Crystal & Symmetry & Functional & Elastic stiffness coefficient c$_{44}$ [GPa] & ν$_{H}$ & Longitudinal sound velocity v$_{l}$ (polycrystalline) [km s⁻¹] & Transverse sound velocity v$_{t}$ of the polycrystalline aggregate [km s⁻¹] & Elastic Debye temperature θ$_{D}$ [K] \\
\hline
GaIn$_{2}$LuO$_{6}$ & R3 & MACE-MPA-0 (machine-learned potential) & 65.93 & 0.317 & 5.749 & 2.979 & 428.4 \\